[r2SCAN+rVV10] Mn9Zn3O16 in P-4m2, tetragonal (remark: the magnetic order is undecided): net magnetization = 0.18 Bohr magnetons per atom
[DFT (r2SCAN)] Y2GeAs in Cmcm, orthorhombic: net magnetization = 0.00 Bohr magnetons per atom
[r2SCAN+rVV10] GaEr2Se in Cmcm, orthorhombic (remark: 4f moments left out): net magnetization = 0.00 Bohr magnetons per atom
[DFT (r2SCAN)] Ru2MgSi2 in I4/mmm, tetragonal: net magnetization = 0.00 Bohr magnetons per atom
[r2SCAN+U+rVV10] WCr2O6 in Pbcn, orthorhombic: net magnetization = 0.00 Bohr magnetons per atom
[r2SCAN+U] V10SrO15 in Cmce, orthorhombic (remark: the magnetic order is undecided): net magnetization = 0.00 Bohr magnetons per atom
[hybrid DFT (HSE06)] HgCu2SiSeS3 in Cm, monoclinic: net magnetization = 0.00 Bohr magnetons per atom
[r2SCAN+U] KVO6S in P212121, orthorhombic: net magnetization = 0.00 Bohr magnetons per atom
[DFT (r2SCAN)] Ba2Cu2ZrS5 in C2/m: net magnetization = 0.00 Bohr magnetons per atom
[DFT (r2SCAN)] Hf5MnZn4 in P4/mmm: net magnetization = 0.00 Bohr magnetons per atom
[r2SCAN+rVV10] SnCu2Th2 in Cmmm, orthorhombic: net magnetization = 0.00 Bohr magnetons per atom
[DFT (r2SCAN)] AlAu2Pd2 in I4/mmm, tetragonal: net magnetization = 0.00 Bohr magnetons per atom
[r2SCAN+rVV10] BiSc3Te3 in P21/m: net magnetization = 0.00 Bohr magnetons per atom
[DFT (r2SCAN)] W2N3 in Cm, monoclinic: net magnetization = 0.00 Bohr magnetons per atom
[DFT (PBEsol)] Ti2Sc2O7 in C2/m, monoclinic: net magnetization = 0.00 Bohr magnetons per atom
[hybrid DFT (HSE06)] Hg2SiSe4 in I-42m, tetragonal: net magnetization = 0.00 Bohr magnetons per atom
[DFT (r2SCAN)] Ni13Fe3 in P4/mmm, tetragonal: net magnetization = 1.16 Bohr magnetons per atom
[DFT (r2SCAN)] AlNi4Ge3 in Cm, monoclinic: net magnetization = 0.00 Bohr magnetons per atom
[r2SCAN+rVV10] Sb2TeS2 in R-3m, rhombohedral: net magnetization = 0.00 Bohr magnetons per atom
[r2SCAN+U] Al2ZnO4 spinel in Fd-3m, cubic: net magnetization = 0.00 Bohr magnetons per atom
[DFT (r2SCAN)] LaRhGa4 in Pmma: net magnetization = 0.00 Bohr magnetons per atom
[hybrid DFT (HSE06)] Lu2Ba3O6 in I4/mmm, tetragonal: net magnetization = 0.00 Bohr magnetons per atom
[r2SCAN+rVV10] pašavaite (Pb2Pd3Te2): net magnetization = 0.00 Bohr magnetons per atom
[DFT (r2SCAN)] CsCuSe2 in Pmmm: net magnetization = 0.00 Bohr magnetons per atom